When the reaction HfCp2Me2 → C12H15Hf* + H* (by C-H scission; HfCp2Me2 = bis(cyclopentadienyl)dimethylhafnium) at a full inhibitor layer of (dimethylamino)trimethylsilane (bound by SiMe3(NMe2) → SiC5H14N* + ½ H2; 1.9 per nm²) on pristine Ru(0001) (1.57 nm² periodic slab model) is calculated with r²SCAN+rVV10 (remark: the inhibitors move aside, over an unknown barrier), the d(C–H) of the reacting pair at the TS is 1.50 Å, the d(H–Ru) of the reacting pair at the TS is 1.66 Å and the d(C–Ru) of the reacting pair at the TS is 2.07 Å.